{"compound": "RbNaMg2P2", "space_group": "P4mm", "system": "neutral Rb vacancy, 24-atom cell", "method": "mTASK", "total spin magnetic moment of the cell [μB]": 0.998, "largest on-site spin moment [μB]": 0.077}
{"compound": "orthorhombic Cs2Mn3Se4", "space_group": "Ibam, orthorhombic", "system": "neutral interstitial Mn, 36-atom supercell", "method": "r2SCAN+rVV10", "remark": "not the ground state", "total spin magnetic moment of the cell [μB]": 63, "largest on-site spin moment [μB]": 4.497}
{"compound": "magnetite (Fe3O4)", "system": "substitutional Pb on the Fe site (4-fold site), x_Pb = 16.7%", "method": "HSE03", "total spin magnetic moment of the cell [μB]": 23.99, "largest on-site spin moment [μB]": 4.069}
{"compound": "rhombohedral Ni5O8", "space_group": "R-3m, rhombohedral", "system": "substitutional F on the O site (3-fold site), sublattice concentration 1/16", "method": "DFT-HSE06", "total spin magnetic moment of the cell [μB]": 9, "largest on-site spin moment [μB]": 1.741}
{"compound": "rhombohedral Fe4CoGe2", "space_group": "R-3m, rhombohedral", "system": "neutral Ge vacancy defect, 28-atom supercell", "method": "DFT-PBEsol", "remark": "doubtful", "total spin magnetic moment of the cell [μB]": 33.98}
{"compound": "hexagonal SiGe", "space_group": "P6_3mc, hexagonal", "system": "neutral Si vacancy defect (site 1 of 3), 36-atom supercell", "method": "DFT-r2SCAN", "remark": "doubtful: the moment doesn't fit the electron count, so bands are partly filled on this k-mesh", "total spin magnetic moment of the cell [μB]": 1.087, "largest on-site spin moment [μB]": 0.250}
{"compound": "BaMnS2O8", "space_group": "P321", "system": "neutral Li interstitial, 36-atom cell", "method": "DFT-r2SCAN", "total spin magnetic moment of the cell [μB]": 14.07, "largest on-site spin moment [μB]": 4.188}
{"compound": "orthorhombic LaAsS", "space_group": "Pnma, orthorhombic", "system": "substitutional P on the S site, sublattice concentration 1/8", "method": "N12", "remark": "doubtful: the moment doesn't fit the electron count, so bands are partly filled on this k-mesh", "total spin magnetic moment of the cell [μB]": 0.654, "largest on-site spin moment [μB]": 0.133}